Simulation summary

crystal; symmetry; case; functional; energy of substitution [eV]
BaPt4Si4; #87; Cs-on-Ba substitution, 1 in 4; hybrid DFT (HSE06); 2.00